Computed values

Calculations on TiCu2 (P6/mmm) with DFT-LDA yield a density of states N(E) averaged over approximately EF ± 0.2 eV of 0.705 states/eV per atom and an average vF of 4.123 10⁵ m/s.
Calculations on Sn2PdAg (P4/mmm, No. 123) (with the lattice vectors of AgInSn2) with HSE06 hybrid DFT yield a density of states N(E) averaged over approximately EF ± 0.2 eV of 0.383 states/eV per atom and an average vF of 7.116 10⁵ m/s.
With DFT (PBEsol), we obtain for NbAu2 (P6/mmm) a density of states N(E) averaged over approximately EF ± 0.2 eV of 0.315 states/eV per atom, an average vF of 6.230 10⁵ m/s, a Drude plasma energy ħω_p averaged over directions of 4.723 eV, a basal-plane Drude plasma energy ħω_p of 3.120 eV, an ωp ∥ c of 6.889 eV and a ρ0λ averaged over transport directions of 16.24 10⁻¹⁶ Ω m².
Calculations on CdSn3Se4 (P4/mmm) (+3% shear strain between [100] and [001]) with HSE06 hybrid DFT yield a density of states N(E) averaged over approximately EF ± 0.2 eV of 0.047 states/eV per atom, a ΔE vs. the undeformed cell of 1.357 meV atom⁻¹ and a shear stress of 0.547 GPa.
Calculations on Ti6CSb2 (P-62m, No. 189) with HSE06 hybrid DFT yield a density of states N(E) averaged over approximately EF ± 0.2 eV of 0.536 states/eV per atom.
Calculations on HgCu2GeSe2Te2 (Fmm2, No. 42) (+1.6% (010) biaxial strain, out-of-plane dimension fixed) with DFT (PBEsol) yield a density of states N(E) averaged over approximately EF ± 0.2 eV of 0.120 states/eV per atom, a ΔE vs. the undeformed cell of 5.226 meV atom⁻¹ and an average in-plane stress (tensile positive) of 1.978 GPa.
With DFT (PBEsol), we obtain for CuNiScMg (F-43m, No. 216) a density of states N(E) averaged over approximately EF ± 0.2 eV of 0.690 states/eV per atom, an average vF of 5.255 10⁵ m/s, a Hill shear modulus of 41.31 GPa, a Hill Young's modulus EH of 108.7 GPa, an elastic tensor component C11 of 136.1 GPa and an elastic tensor component C12 of 79.75 GPa.
With AM05, we obtain for AgPd4 (R-3m, No. 166) a density of states N(E) averaged over approximately EF ± 0.2 eV of 1.629 states/eV per atom.